Calculated properties

Q: What does QSGW give for TlAgCd<sub>2</sub>Se<sub>4</sub> (No. 121)?
A: The E<sub>g</sub>^dir (QSGW) is 1.00 eV.

Task: estimate the RPBE result for Rh<sub>3</sub>CuAl<sub>2</sub> (No. 123) (remark: −0.43 eV and −0.39 eV on other faces).
Answer: RPBE adsorption energy difference ΔE_H − ΔE_OH -0.09 eV

Task: estimate the r2SCAN+rVV10 result for the (010) surface plane of Cd<sub>5</sub>SeS<sub>4</sub> (No. 36).
Answer: E<sub>surf</sub> 0.51 J/m^2

Q: What does r2SCAN+rVV10 give for Ca<sub>2</sub>Ge (dicalcium germanide) (No. 225)?
A: The ΔE<sub>f</sub> is -0.73 eV atom⁻¹.

Q: What does PBE0 give for Li2SiF6 (Fm-3m)?
A: The volume per atom is 10.9 A^3/atom.

Task: estimate the PBE0 result for Ca7Mg4VO12 (P3m1).
Answer: calculated energy gap 4.26 eV

Q: What does r2SCAN give for Pd<sub>7</sub>Ge (No. 225)?
A: The ΔE<sub>f</sub> is -0.18 eV atom⁻¹.

Task: estimate the r2SCAN result for the (100) surface plane of Zr<sub>5</sub>Si<sub>2</sub>Bi<sub>2</sub> (No. 64).
Answer: E<sub>surf</sub> 0.60 J/m^2

Task: estimate the G₀W₀@r2SCAN (with r2SCAN's spin-orbit coupling added) result for BaMgO<sub>2</sub> (No. 63).
Answer: calculated lowest direct energy gap at the G0W0 level including spin–orbit interaction 5.69 eV and calculated energy of the minimum direct gap above E<sub>g</sub> in G₀W₀ with SO coupling 0.12 eV

Task: estimate the HSE06 result for As<sub>2</sub>Te<sub>2</sub>S (No. 166).
Answer: calculated energy gap 0.95 eV

Task: estimate the r2SCAN result for NdScSb (I4/mmm).
Answer: mass per unit volume 6.24 g/cm³, energy above the convex hull of competing phases -51 meV atom⁻¹ and total DOS at the Fermi energy 0.88 per eV per atom

Q: What does r2SCAN+rVV10 give for Ce<sub>2</sub>Sn<sub>5</sub> (No. 65)?
A: The volume per atom is 26.8 A^3/atom.

Task: estimate the r2SCAN result for Fe<sub>3</sub>GaGe<sub>2</sub> (No. 191).
Answer: ΔE<sub>f</sub> -0.09 eV atom⁻¹

Task: estimate the r2SCAN result for the (11-22) surface plane of TaMn<sub>3</sub> (No. 156).
Answer: E<sub>surf</sub> 2.29 J/m^2

Task: estimate the HSE06 result for La8Ga7MoO24 (P-1).
Answer: ΔE<sub>f</sub> -2.77 eV atom⁻¹

Task: estimate the r2SCAN result for Y4Ti3SnO14 (R-3m).
Answer: compression modulus 198 GPa

Q: What does the study of a defect (r2SCAN, against HSE06's band edges, with one trapped carrier's self-interaction removed) give for a lutetium substitutional on titanium in LiNbO3-type zinc metatitanate?
A: The ΔE<sub>f</sub> of the defect at midgap under optimal growth conditions for its formation is 0.81 eV.

Task: estimate the r2SCAN result for Ca6Pd5 (C2/m).
Answer: G-modulus 16 GPa and Young's modulus of elasticity 43 GPa

Task: estimate the r2SCAN result for a neutral vacant nitrogen site in YZr<sub>4</sub>N<sub>6</sub> (No. 63) (N-rich limit).
Answer: formation enthalpy 3.92 eV

Task: estimate the HSE06 result for anglesite (plumbous sulfate).
Answer: electron complexity factor (HSE06) 2.5, HSE06 electron effective mass along the lightest direction 0.87 m₀, HSE06 conduction-band effective mass in the heavy-mass direction 2.05 m₀, minimum vertical separation between the two lowest conduction bands near the CBM (HSE06) 0.00 eV, assured N<sub>v</sub>*K* for electrons (HSE06) 2.5 and assured m*<sub>DOS</sub>,e (HSE06) 2.29 m₀

Task: estimate the r2SCAN result for VMoB<sub>2</sub> (No. 38).
Answer: compression modulus 307 GPa

Q: What does r2SCAN+U give for Cu3VO6 (Cmc21)?
A: The mass per unit volume is 4.49 g/cm³ and the energy above the convex hull of competing phases is 64 meV atom⁻¹.

Task: estimate the r2SCAN result for CaY<sub>3</sub>Mg<sub>8</sub> (No. 156).
Answer: average formation energy E<sub>f</sub> for a vacancy set 1.39 eV

Q: What does r2SCAN give for interstitial boron in Hf<sub>11</sub>N<sub>12</sub> (No. 2) (remark: with one N atom pushed out of its site)?
A: The interstitial boron binding energy is -3.49 eV and the relaxation volume Ω<sub>rel</sub> of an interstitial boron atom is 15.0 Å3.